First-principles data

Calculations on AlInO3 in P6_3/mmc, No. 194 with PBE0@PBE yield a computed lowest direct bandgap of 5.063 eV.
Calculations on a gallium substitutional on germanium (Ga_Ge) in Li2SrGeS4 in I-42m, No. 121 (under +0.8% of biaxial strain in the (001) plane, 1 in 4) with DFT (LDA) yield a lattice constant a of 6.505 Å, a c of 7.477 Å, an average nearest-neighbor distance at the 4-coordinate dopant site of 2.265 Å and a relative change in volume per atom of -0.476 %.
With DFT (PBE), we obtain for LaPtInSi2 in Pmm2, No. 25 a formation energy from the elements of -0.6 eV per atom.
Calculations on an isolated sheet of Ti2N2FBr in Pmm2, No. 25 (2 layers) with SevenNet-0+D3(BJ) (machine-learned potential) yield a cleaving energy of 0.4 J/m^2.